First-principles data

| crystal | functional | remark | heat of reaction, ΔH, at 298 K [kJ/mol] |
|---|---|---|---|
| gas-phase reaction SiCl3CH2CHCH2 → CH2CHCH2 + SiCl3 | ωB97M(2)//PBE0-D3(BJ) | not checked against measurements | 331.9 |